## Ta2NiS5 (space group Cmcm)
vdW-DF-cx results
energy of formation: -0.98 eV/atom

## tetragonal CsPb2Br5
r²SCANh results
isotropic shear modulus: 8.94 GPa
isotropic Young's modulus: 22.2 GPa
isotropic Poisson's ratio: 0.244
elastic constant C11: 31.4 GPa
elastic constant C12: 18.6 GPa
elastic constant C13: 7.4 GPa